Simulation summary

rev-vdW-DF2 predicts that Al2Te5 (space group Cmc21) has an energy of formation of -0.32 eV/atom.